Calculated properties

Crystal; Case; Method; Remark; Activation barrier (from the adsorbed state) [eV]; Transition-state energy (relative to the separated reactants) [eV]; Reverse barrier (from the adsorbed products) [eV]; Overall barrier (largest rise from any state to a later one, desorption included) [eV]
low-cristobalite SiO2(101) carrying 4.9 single (Q³) SiOH groups per 100 Å²; "reaction O-Si(SiCl3)Cl2* + H2 → O-SiH(SiCl3)Cl* + HCl (co-reactant's ligand exchange; following O-H* + Si2Cl6 → O-Si(SiCl3)Cl2* + HCl; the grafted Si is bonded to one O of the surface; SiCl3 = trichlorosilyl), computational cell spanning 1.63 nm^2"; r2SCAN+rVV10; this method missed its lab check on barriers; 1.97; 1.89; 1.16; 1.97